Crystal & Space group & Method & Remark & Effective mass of electrons [m₀] \\
\hline
Ca4As2BrI & R-3m & AM05 & - & 0.45 \\
Ga2AlPSb2 & Imm2 & DFT (r2SCAN) & - & 0.26 \\
RuBiSe & P21/c & SCAN & - & 0.51 \\
Y2Se2Te & Immm & DFT (PBEsol) & - & 0.35 \\
HgZnCuBTe4 & I-4 & MS1 & - & 0.07 \\
RbMgBiBr6 (rubidium magnesium bismuth bromide) & P312 & AM05 & doubtful: it relaxed to a cell whose proportions differ from the given one's by over 8% & 0.97 \\
CsScS2 (cesium scandium sulfide) & R-3m & DFT (r2SCAN) & - & 0.54 \\
SiBiSe3 & R-3 & r²SCAN+D3(BJ) & - & 0.19 \\
NaAg2ScCl6 (sodium silver scandium chloride) & R-3 & PBEsol+SOC & doubtful & 2.07 \\
SrZnC2O6 & R-3 & BEEF-vdW & - & 0.96 \\
CaGa4P4S & R3m & r²SCAN+D3(BJ)-ATM & - & 0.18 \\
TiAgCuFr2S4 & C222 & r²SCAN+D3(BJ)-ATM & - & 0.90 \\
Cd6SSe4Te & P3m1 & r²SCAN+rVV10 & - & 0.10 \\
Li2NaInI4 (lithium sodium indium iodide) & P2/m & DFT (r2SCAN) & - & 0.40 \\
Li-Sc-Au-In compound LiScAuIn & F-43m & TASK & - & 0.68 \\
MgHgZn2S4 & R3m & optB88-vdW & - & 0.14 \\
HfRb2BrI5 & I4mm & DFT (PBEsol) & - & 0.89 \\
Na4H4TeSSe2 & Cm & optPBE-vdW & - & 0.30 \\
Li3AgI4 (lithium silver iodide) & I-42m & DFT (r2SCAN) & - & 0.35 \\
Cd2ZrO4 (cadmium zirconium oxide) & Imma & r²SCAN+D3(BJ) & - & 0.33 \\
ZnMgGeS4 & I-4 & DFT (PBEsol) & - & 0.27 \\
BaGa2Te4 & P4/nbm & DFT (PBEsol) & doubtful: the gap is so narrow that the bands may be inverted & 0.20 \\
KLu2NbO6 & R3 & BLYP & doubtful & 3.71 \\
BaRaSr4S6 & C2/m & DFT (r2SCAN) & doubtful & 0.44 \\